{"compound": "LiGeTe2", "space_group": "P-1", "system": "(100) surface", "method": "r2SCAN", "γ_surf [J/m2]": 0.14}
{"compound": "Mn-Fe-Co compound Mn6FeCo5", "space_group": "Immm", "system": "(112) slab", "method": "r2SCAN", "γ_surf [J/m2]": 2.56}
{"compound": "Y3BiO7 (yttrium bismuth oxide)", "space_group": "Cmcm", "system": "(001) slab", "method": "r2SCAN", "γ_surf [J/m2]": 1.12}
{"compound": "Hg-Bi compound HgBi2", "space_group": "P-3m1", "system": "(01-11) slab", "method": "r2SCAN+rVV10", "γ_surf [J/m2]": 0.41}
{"compound": "Hg4SeS3", "space_group": "P3221", "system": "(11-20) surface", "method": "r2SCAN+rVV10", "γ_surf [J/m2]": 0.36}
{"compound": "HgAg2SiTe4", "space_group": "I-4", "system": "(103) slab", "method": "r2SCAN+rVV10", "γ_surf [J/m2]": 0.42}
{"compound": "Ti6ON2", "space_group": "Pnnm", "system": "(112) slab", "method": "r2SCAN", "γ_surf [J/m2]": 2.47}
{"compound": "ordered Hf0.5Zr0.5", "space_group": "P-6m2", "system": "(11-23) slab", "method": "r2SCAN", "γ_surf [J/m2]": 2.07}